Computed values

atomic S adsorbed on Ir(111), with a quarter layer of O in fcc hollows (2×2), adsorbate loading of 0.98 per nm² | r²SCAN+rVV10 (remark: not checked against measurements) | adsorption energy (negative if bound) -5.00 eV
TaCl<sub>5</sub> on p(2×1)-O/Mo(110), 0.5 ML O in threefold hollows, undissociated, 0.89 molecules/nm² | r²SCAN+rVV10 (remark: not checked against measurements; at best metastable, as a reacted form is lower in r2SCAN+rVV10) | adsorption energy (negative if bound) -2.13 eV
TaCl<sub>5</sub> on clean InP(110), undissociated, 0.68 molecules/nm² | ωB97M-V//r²SCAN+rVV10 (remark: the same calculation in r2SCAN+rVV10 missed its lab check) | adsorption energy (negative if bound) -1.91 eV
adsorbed SiBr<sub>3</sub>CH<sub>3</sub> on the silicon-terminated (210) surface of TiSi (indexed with b < c < a) | optB88-vdW//rev-vdW-DF2 (remark: the same calculation in rev-vdW-DF2 missed its lab check) | adsorption energy (negative if bound) -0.87 eV | formation energy (against CH4(g), SiH4(g), HBr(g) and H2(g)) -3.19 eV
SiI<sub>3</sub>N(C(CH<sub>3</sub>)(NCH(CH<sub>3</sub>)<sub>2</sub>))(CH(CH<sub>3</sub>)<sub>2</sub>) on Si-terminated NiSi<sub>2</sub>(111) | r²SCAN+rVV10//rev-vdW-DF2 (remark: the same calculation in rev-vdW-DF2 missed its lab check; a lower, chelated state may have been missed) | adsorption energy (negative if bound) -0.32 eV | formation energy (against CH4(g), NH3(g), SiH4(g), HI(g) and H2(g)) 4.60 eV
adsorbed atomic Cl on Si-terminated tetragonal-phase MoSi<sub>2</sub>(112) precovered with 16.9 × 10¹⁴ Si atoms/cm², supercell area of 1.24 nm² | RPBE//rev-vdW-DF2 (remark: the same calculation in rev-vdW-DF2 missed its lab check on clean surfaces; the surface itself rearranges; the layer rearranges into a lower form than its reference; the layer has a lower arrangement that the search missed) | adsorption energy (negative if bound) -3.54 eV | change in adsorption energy from the clean surface (positive if weaker) -0.09 eV
octafluorocyclobutane adsorbed on hydroxylated monoclinic ZrO2(-111), with 4.5 bridging OH per nm², coverage 0.75 per nm², intact | HSE06-D3//r²SCAN+rVV10 (remark: not checked against measurements) | adsorption energy (negative if bound) -0.49 eV
adsorbed SiH<sub>3</sub>Cl on the Si-terminated (111) surface of CoSi<sub>2</sub> at a preadsorbed Si coverage of 16.1 atoms nm⁻², supercell area of 1.12 nm² | optB88-vdW//rev-vdW-DF2 (remark: the same calculation in rev-vdW-DF2 missed its lab check on clean surfaces) | adsorption energy (negative if bound) -0.33 eV | change in adsorption energy from the clean surface (positive if weaker) 0.03 eV
WF<sub>6</sub> adsorption complex on OH-covered amorphous InGaZnO<sub>4</sub>, with 6.9 OH groups/nm², undissociated, 0.86 molecules/nm² | rev-vdW-DF2//r²SCAN+rVV10 (remark: not checked against measurements; one small patch, and a learned potential made the glass; the surface is metastable, as it has a lower form; a bond of the surface opens) | adsorption energy (negative if bound) -1.66 eV
SiH3(NMe2) adsorbed on Si(111), with one H on each top Si atom, undissociated, 0.87 molecules/nm² | CCSD(T)-corrected RPA+rSE//r²SCAN+rVV10 (remark: not checked against measurements) | adsorption energy (negative if bound) -0.29 eV
HiPr-amd adsorbed on Ni/Si-terminated NiSi(111), HiPr-amd: N,N'-diisopropylacetamidine | rev-vdW-DF2 (remark: this method missed its lab check) | adsorption energy (negative if bound) -2.34 eV | formation energy (against CH4(g), NH3(g) and H2(g)) 4.36 eV
SiCl<sub>4</sub> adsorbed on the hydroxylated (1-102) surface of α-Al<sub>2</sub>O<sub>3</sub> carrying 4.1 terminal and 4.1 bridging OH per nm², undissociated, 0.82 molecules/nm² | ωB97M-V//r²SCAN+rVV10 (remark: not checked against measurements; at best metastable, as a reacted form is lower in r2SCAN+rVV10) | adsorption energy (negative if bound) -1.28 eV
Mo(NtBu)2(NMe2)2 adsorbed on bare W(110), undissociated, 0.67 molecules/nm² | r²SCAN+rVV10 (remark: this method missed its lab check; partly dissociated, with a bond stretched by over 18%; at best metastable, as a reacted form is lower in r2SCAN+rVV10) | adsorption energy (negative if bound) -5.11 eV
RuCl4 adsorbed on Ru/Si-terminated CsCl-type RuSi(110) | RPBE//rev-vdW-DF2 (remark: the same calculation in rev-vdW-DF2 missed its lab check) | adsorption energy (negative if bound) -2.34 eV | formation energy (against Ru(s), HCl(g) and H2(g)) -0.61 eV
VOCl<sub>3</sub> adsorbed on silanol-terminated α-cristobalite SiO<sub>2</sub>(101), 4.9 single (non-geminal) silanols per nm², undissociated, 0.61 molecules/nm² | ωB97M-V//r²SCAN+rVV10 (remark: the same calculation in r2SCAN+rVV10 missed its lab check) | adsorption energy (negative if bound) -0.49 eV
CH3CH2CHCH2 adsorbed on Rh(211) | rev-vdW-DF2 (remark: this method missed its lab check) | adsorption energy (negative if bound) -1.79 eV | formation energy (against CH4(g) and H2(g)) 1.68 eV